First-principles data

Q: What does RPBE-D3//r2SCAN+rVV10 give for Ta(NtBu)(NEt2)3 adsorbed on bare rutile TiO2(110) (coverage 0.65 per nm², reacted: split into TaC12H29N3 (on O) and C4H10N (on Ti), 1 Ta-N bond opened) (remark: not checked against measurements; depends on the slab's thickness; other products may be lower)?
A: The energy of reactive adsorption from the gas phase, negative for exothermic adsorption is -2.75 eV.

Q: What does r2SCAN+rVV10 give for InMe3 adsorbed on bare Nb(110) (coverage 0.81 per nm², reacted: split into InCH3 (on Nb) and 2 × CH3 (on Nb), 2 In-C bonds opened) (remark: this method missed its lab check; other products may be lower)?
A: The energy of reactive adsorption from the gas phase, negative for exothermic adsorption is -4.51 eV.

Q: What does ωB97M-V//r2SCAN+rVV10 give for Si2Cl6 adsorbed on the hydroxylated (0001) surface of wurtzite ZnO with 5.6 bridging OH per nm² (coverage 0.92 per nm², reacted: split into Si2Cl5 (on O) and Cl (on Zn), 1 Si-Cl bond opened) (remark: not checked against measurements; the slab has an unscreened polarization field; other products may be lower)?
A: The energy of reactive adsorption from the gas phase, negative for exothermic adsorption is -3.80 eV.

Q: What does ωB97M-V//r2SCAN+rVV10 give for SiH2(NEt2)2 adsorbed on bare Cu2O(111) (coverage 0.81 per nm², reacted: split into SiC8H21N2 (on Cu and O) and H (on Cu), 1 Si-H bond opened) (remark: not checked against measurements; other products may be lower)?
A: The energy of reactive adsorption from the gas phase, negative for exothermic adsorption is -3.56 eV.